Simulation summary

compound	symmetry	method	hyperbolic bandwidth [eV]	average interband ε₂ between 800 and 2500 nm
SrCu2Sn	R-3m	r2SCAN meta-GGA	0.03	18
Pt2Al	Pmma	r2SCAN meta-GGA	0.00	37
Mg6Pt2Au	P-3m1	r2SCAN meta-GGA	0.00	41
Y2PdCu3Ge4	P-4m2	r2SCAN meta-GGA	0.00	34
ZrCoAl	Pnma	r2SCAN meta-GGA	0.00	46
Ba4Bi5As2	P2/m	r2SCAN+rVV10	0.27	25
Ca2Ni4ZnAs3	P-4m2	r2SCAN meta-GGA	0.00	26
Y8GeP3S4	R-3m	r2SCAN meta-GGA	0.00	1.3
MnCoZn	P3m1	r2SCAN meta-GGA	0.00	21
TaMo3	P4/nmm	r2SCAN meta-GGA	0.00	43
Mg2Rh3Sn2	R-3m	r2SCAN meta-GGA	0.00	20
ordered LaGa1.5Al1.5	Pm	r2SCAN meta-GGA	0.00	38
Y3Cu2Zn4	C2/m	r2SCAN meta-GGA	0.00	34
Y9C4OI8	Pmmn	r2SCAN+rVV10	0.30	1.5
Sc8PTe3Se3	R-3m	r2SCAN meta-GGA	0.00	24
Ba2ZnIn	P4/mmm	r2SCAN meta-GGA	0.00	32